the Al vacancy on Al-terminated θ-CuAl2(001) (ideal cut, lowest-energy termination) was studied in r2SCAN + transition-state theory with r2SCAN vibrations (remark: this method missed its lab check on pure metals' adatoms), where its common logarithm of the diffusion coefficient of the individual defect in cm²/s at 300 °C equals -7.5, its log10 of the surface diffusion coefficient for mass transport times layer thickness, δD_s in cm³/s, at 100 °C for the stoichiometric crystal equals -27.5, its log10 of the surface diffusion coefficient for mass transport times layer thickness, δD_s in cm³/s, at 300 °C for the stoichiometric crystal equals -21.2 and its log10 of the surface diffusion coefficient for mass transport times layer thickness, δD_s in cm³/s, at 400 °C for the stoichiometric crystal equals -19.5.
Within harmonic transition-state theory on rev-vdW-DF2, the bond scission of adsorbed CH₃CO that gives CH₃C* and O* on cobalt (0001) (remark: this method missed its lab check on barriers) is found to have a log₁₀ of the forward rate constant kf (s⁻¹) at 200 °C of 6.2, a log₁₀ of the forward rate constant kf (s⁻¹) at 300 °C of 7.3, a log₁₀ of the forward rate constant kf (s⁻¹) at 400 °C of 8.1 and a log10 of the backward rate constant in site⁻¹ s⁻¹ at 300 °C and unit coverages of 0.4.
Within r2SCAN+rVV10//rev-vdW-DF2, SiClI₃ adsorbed at the Ru/Si-terminated (110) face of CsCl-type RuSi (remark: the same calculation in rev-vdW-DF2 missed its lab check; some starts fell apart, so it may be short-lived) is found to have a chemisorption or physisorption energy (negative if bound) of -1.30 eV and an energy of formation from HCl(g), SiH₄(g), HI(g) and H₂(g) of -4.16 eV.
Within r2SCAN meta-GGA, an O atom (bonded to 2 In and 1 Ga; 3.98 Å from the defect) at an O vacancy holding one H (charge -1; as H on metal; the missing O was bonded to 2 In and 1 Ga; nearest metals In at 1.7 Å, In at 1.8 Å, In at 2.1 Å, In at 3.0 Å and In at 3.6 Å) in amorphous indium gallium zinc oxide with an atomic ratio of In:Ga:Zn = 4:1:1 (remark: not checked against measurements; a learned potential made the glass; it may ionize in a larger cell; metals trap two of the electrons, and in HSE06 such forms are almost never as stable as charge +1; without the cell's charged background, about 0.2 eV higher per unit of positive charge; with the core hole its sign may differ) is found to have an O 1s binding energy shift without final-state effects, relative to the O average in the defect-free film of -0.17 eV and an O 1s binding energy shift in the initial-state approximation, relative to the same atom without the defect of -0.22 eV.
A substitutional Ga impurity (Ga_Si) in silicon (charge -1, no free-carrier scattering, 1e20 defects/cm³) was studied in HSE06 (partly with r2SCAN force constants) + T-matrix and Boltzmann transport (remark: the same calculation in r2SCAN missed its lab check on dopants that give free carriers), where its κph at 300 K for a 20 nm phonon-boundary scattering length equals 14.1 W/mK, its κph at 300 K for a 100 nm phonon-boundary scattering length equals 28.6 W/mK and its κph at 300 K for a 1000 nm phonon-boundary scattering length equals 49.0 W/mK.
The exchange of a solute Zn atom with a neighboring Al vacancy in cubic aluminum (Fm3̄m) (2.83 Å jump with fractional vector 0, 0.5, 0.5) was studied in RPBE + a wind-force scattering model (remark: the same calculation in r2SCAN missed its lab check), where its electron-wind coefficient K = Z*_wind ρ for current along the jump (negative for a push along the electron flow) equals -73 μΩ-cm.
the gas-phase dissociative electron attachment e⁻ + TaCl(OMe) → Ta(OMe) + Cl⁻ was studied in CCSD(T)//ωB97X-D3(BJ) (remark: not checked against measurements; a ground state's spin is unsure; spin-contaminated), where its reaction threshold energy from thermochemistry at 0 K equals 1.78 eV.
Within HSE06 hybrid DFT, the H-vacancy pair (Hᵢ–V_Al) in aluminum nitride (charge +1, spin 3/2, about Cs symmetry, nucleus: Al with 4 N at 1.87 to 1.89 Å, 1.89 Å from the atom with the most spin) (remark: a state with opposed spins is lower; the ground state is unsure; the isotropic part lacks core polarization) is found to have an a_iso(²⁷Al) of -9.56 MHz and a b(²⁷Al) = (A∥ − A_iso)/2 of 0.38 MHz.
Within HSE06 hybrid DFT, oxygen-vacancy–sulfur complex near the interface of an amorphous Al₂O₃ film on amorphous In₃GaZn₂O₈ (0.4 Å into the amorphous In3GaZn2O8 from interface 1) (remark: one site in one model) is found to have a net spin magnetic moment in charge state +2 of 0.00 μB, a d(S–O), shortest bond of the S atom, q = +2 of 1.66 angstrom and a Q(S) from IAO analysis, charge state +2 of -0.07 e.
Within r2SCAN+rVV10, Hf-substituted perovskite CaTiO₃ (6 Hf on Ti sites per 8 formula units) (one quasi-random cell, stress-free, space group P1, pseudocubic axes a ≤ b ≤ c) (remark: not checked against measurements; includes local shifts around the defects) is found to have an average Ti polar off-centering along a of 0.013 angstrom, a mean Ti polar displacement ⟨ub⟩ of 0.002 angstrom and a mean polar off-centring of titanium along the c axis of 0.129 angstrom.
An ordered monolayer of the thiol C6H6S (R-SH → RS* + H*, R = phenyl, H* on a surface anion) on bare monoclinic WO3(001) was studied in BEEF-vdW on rev-vdW-DF2 geometries (remark: this kind of calculation missed its lab check; at one density or more, protons moved, so the layer isn't quite the equation's product), where its surface coverage giving the lowest energy per molecule, out of 1.84 and 3.69 equals 1.84 molecules/nm².
an adlayer of atomic N on Cu(111) (0.9 nm² cell) was studied in rev-vdW-DF2, where its φ (coverage 1.1 nm⁻²) equals 5.25 eV and its mean Bader charge per adsorbate at 1.1 per nm² equals -0.90 e.